Computed values

BMnNbO5 (space group P-1, no. 2) by r2SCAN+U => ΔH_f -2.63 eV atom⁻¹
InGa18AlN20 (space group Pmm2) by r2SCAN meta-GGA => shear modulus 109 GPa, elastic modulus 276 GPa
F6PTl (space group R-3, no. 148) by the Bethe-Salpeter equation (on r2SCAN's bands) => E_b^BSE (lowest singlet exciton) 1.495 eV, E(first bright exciton) − E(S_1) 0.000 meV, splitting between the lowest singlet and the first non-dark singlet 0.000 meV, total oscillator strength density of the lowest-lying bright exciton 11.97 per nm³, first bright exciton's oscillator strength in its most strongly absorbed polarisation 17.9 per nm³, singlet–triplet exchange splitting of the lowest exciton 1750.5 meV
δ-GaSe (space group P63mc) by r2SCAN with independent particles and HSE06's gap, where absorption reaches 1 per μm (remark: by direct transitions alone, 0.33 eV above the indirect gap) => E(α = 1 μm⁻¹) 2.03 eV